Calculated properties

crystal	symmetry	system	theory	remark	result
Ca2P2O7·2H2O	P-1, no. 2	-	r2SCAN	-	average phonon frequency of the Ca atoms 213 cm^-1; average phonon frequency of the H atoms 1710 cm^-1; average phonon frequency of the P atoms 641 cm^-1; average phonon frequency of the O atoms 482 cm^-1
YCuSe2	C2/m, no. 12	-	r2SCAN	-	√⟨u²⟩ per Cartesian component for Y at 298 K 0.091 Å; √⟨u²⟩ per Cartesian component for Cu at 298 K 0.120 Å; √⟨u²⟩ per Cartesian component for Se at 298 K 0.091 Å
Ge2TeS	P21/m	-	HSE06 + spin-orbit coupling	-	conductivity-to-relaxation-time ratio (undoped, most conductive direction, 600 K) 0.0049 ×10¹⁸ per Ω m s; conductivity-to-relaxation-time ratio (undoped, most conductive direction, 900 K) 0.18 ×10¹⁸ per Ω m s; undoped conductivity-to-relaxation-time ratio in the second most conductive principal direction at 600 K 0.0015 ×10¹⁸ per Ω m s; undoped conductivity-to-relaxation-time ratio in the second most conductive principal direction at 900 K 0.048 ×10¹⁸ per Ω m s; undoped conductivity-to-relaxation-time ratio in the third most conductive principal direction at 600 K 0.00068 ×10¹⁸ per Ω m s; undoped conductivity-to-relaxation-time ratio in the third most conductive principal direction at 900 K 0.025 ×10¹⁸ per Ω m s
KBaPS4	Pnma, no. 62	-	r²SCAN+rVV10	-	√⟨u²⟩ per Cartesian component for K at 0 K 0.076 Å; √⟨u²⟩ per Cartesian component for Ba at 0 K 0.042 Å; √⟨u²⟩ per Cartesian component for P at 0 K 0.050 Å; √⟨u²⟩ per Cartesian component for S at 0 K 0.062 Å
In3AsP2	Cc, no. 9	conduction electrons	HSE06 + spin-orbit coupling	-	maximum power factor divided by relaxation time at 300 K 1.0 ×10¹⁰ W/(m K² s); maximum power factor divided by relaxation time at 600 K 2.7 ×10¹⁰ W/(m K² s); maximum power factor divided by relaxation time at 900 K 4.9 ×10¹⁰ W/(m K² s)
LaBiO3	R3c, no. 161	conduction electrons	HSE06 + spin-orbit coupling	-	thermopower at 600 K for a doping level of 1e+18 cm⁻³ -731 uV/K; thermopower at 600 K for a doping level of 1e+19 cm⁻³ -532 uV/K; thermopower at 600 K for a doping level of 1e+20 cm⁻³ -335 uV/K; thermopower at 600 K for a doping level of 1e+21 cm⁻³ -142 uV/K
MoPO4	Cmcm, no. 63	at 600 kelvin	r²SCAN+U	-	50% quantile of the κL-weighted phonon frequency distribution 76 cm^-1; 90% quantile of the κL-weighted phonon frequency distribution 184 cm^-1
Cu9SbAs2S12	I-42m, no. 121	-	r²SCAN + spin-orbit coupling	The undoped crystal's own electrons and holes change the coefficient by 10 μV/K or more up to 10²⁰ per cm³ at 300 K, up to 10²⁰ at 600 K and up to 10²¹ at 900 K, and the second set's often at heavier doping and lower temperature too. Those values hang on the overlap, and on giving electrons and holes the same relaxation time. r2SCAN can close a real gap. HSE06 gives these bands a gap of 0.62 eV	intrinsic electrical conductivity divided by the relaxation time at 300 K 5.6 ×10¹⁸ per Ω m s; intrinsic electrical conductivity divided by the relaxation time at 600 K 9.9 ×10¹⁸ per Ω m s; intrinsic electrical conductivity divided by the relaxation time at 900 K 15 ×10¹⁸ per Ω m s
Zn2Ge2AsP3	C2, no. 5	-	r2SCAN	without LO-TO splitting	highest phonon wavenumber at q = 0 (without LO–TO splitting) 383 cm^-1
InOF	Fddd, no. 70	conduction electrons	HSE06 + spin-orbit coupling	-	thermopower at 300 K for a doping level of 1e+18 cm⁻³ -329 uV/K; thermopower at 300 K for a doping level of 1e+19 cm⁻³ -148 uV/K; thermopower at 300 K for a doping level of 1e+20 cm⁻³ -40 uV/K
La2NSeF	C2/m	at 600 K	r2SCAN	-	median vg of heat-carrying phonons along the κ_max direction 1.6 km s⁻¹; median relaxation time τ of the heat carriers in the direction of maximum thermal conductivity 3.3 ps
V2O5	Fdd2, no. 43	hole carriers	r²SCAN + spin-orbit coupling	The holes are so heavy that they may hop rather than move in bands, which the calculation assumes	thermopower at 600 K for a doping level of 1e+18 cm⁻³ 839 uV/K; thermopower at 600 K for a doping level of 1e+19 cm⁻³ 641 uV/K; thermopower at 600 K for a doping level of 1e+20 cm⁻³ 442 uV/K; thermopower at 600 K for a doping level of 1e+21 cm⁻³ 243 uV/K
MgFe2O4	Cmcm, no. 63	-	r²SCAN+U	-	theoretical Eg^dir 1.78 eV
C10H12O14Y2	P-1	-	r²SCAN and r²SCAN+rVV10	-	ion-clamped dielectric constant 2.67; ε_ionic 2.81; optical refractive index 1.63; birefringence δ 0.085; electronic zero-frequency reflectivity R(0) 0.058; electronic polarisability 30.9 Å³ per formula unit
Tm2Sn2O7	Fd-3m, no. 227	-	r2SCAN	-	√⟨u²⟩ per Cartesian component for Tm at 0 K 0.033 Å; √⟨u²⟩ per Cartesian component for Sn at 0 K 0.028 Å; √⟨u²⟩ per Cartesian component for O at 0 K 0.054 Å
ZnInGaTe4	I-4, no. 82	-	r²SCAN+rVV10	-	formation energy relative to the convex hull 3 meV per atom; crystal binding energy relative to isolated atoms 2.94 eV atom⁻¹; density 5.70 g cm⁻³; formation energy per atom including spin-orbit coupling -0.450 eV atom⁻¹
SrBi2Nb2O9	Cmc21, no. 36	hole carriers	r²SCAN + spin-orbit coupling	-	thermopower at 900 K for a doping level of 1e+18 cm⁻³ 838 uV/K; thermopower at 900 K for a doping level of 1e+19 cm⁻³ 639 uV/K; thermopower at 900 K for a doping level of 1e+20 cm⁻³ 441 uV/K; thermopower at 900 K for a doping level of 1e+21 cm⁻³ 244 uV/K
BaCoNb2O8	P-1	at 600 K	r²SCAN+U	-	a-axis lattice thermal conductivity of a single 100 nm grain 1.0 W/m-K; b-axis lattice thermal conductivity of a single 100 nm grain 1.5 W/m-K; lattice thermal conductivity along the c axis within a single 100 nm grain 0.83 W/m-K
Ba3Sc2O5S	P4/mmm, no. 123	conduction electrons	r²SCAN + spin-orbit coupling	-	thermopower at 900 K for a doping level of 1e+18 cm⁻³ -613 uV/K; thermopower at 900 K for a doping level of 1e+19 cm⁻³ -416 uV/K; thermopower at 900 K for a doping level of 1e+20 cm⁻³ -229 uV/K; thermopower at 900 K for a doping level of 1e+21 cm⁻³ -83 uV/K
K2CuVSe4	Fddd, no. 70	-	r²SCAN + spin-orbit coupling	The undoped crystal's own electrons and holes change the coefficient by 10 μV/K or more up to 10¹⁸ per cm³ at 900 K, and the second set's often at heavier doping and lower temperature too. Those values hang on the gap, and on giving electrons and holes the same relaxation time. r2SCAN usually makes a gap too narrow. HSE06 gives these bands a gap of 1.89 eV	Seebeck coefficient at zero doping and 600 K with 1/τ(E) ∝ DOS(E) 436 uV/K; Seebeck coefficient at zero doping and 900 K with 1/τ(E) ∝ DOS(E) 350 uV/K
CoSc7Br12	R-3	holes	HSE06 + spin-orbit coupling	-	maximum power factor divided by relaxation time at 300 K 12 ×10¹⁰ W/(m K² s); maximum power factor divided by relaxation time at 600 K 13 ×10¹⁰ W/(m K² s); maximum power factor divided by relaxation time at 900 K 12 ×10¹⁰ W/(m K² s)
1T-SiTe2	P-3m1	at 300 K	r²SCAN+rVV10	-	cubic anharmonic force as a percentage of the harmonic force at classical thermal displacements 24; percent of heat-carrying phonon scattering due to four-phonon processes 7; tunnelling contribution as a percentage of thermal conductivity 1
Ba2BiAlO6	Fm-3m, no. 225	at 300 kelvin	r2SCAN	-	phonon frequency below which 50% of the heat is carried for a grain size of 100 nm 93 cm^-1; phonon frequency below which 90% of the heat is carried for a grain size of 100 nm 293 cm^-1
ZnAlON	Pca21	at 600 K	r2SCAN	-	lattice thermal conductivity κL in the a direction 9.2 W/m-K; phonon thermal conductivity along b 5.6 W/m-K; lattice thermal conductivity κl in the c direction 12 W/m-K